HfSi2N4 (Pm, no. 6) by LDA => mean distance from Hf to its 4 nearest neighbours 2.004 Å
HfSiN2O (Cm) by PBE => mean distance from Hf to its 4 nearest neighbours 2.055 Å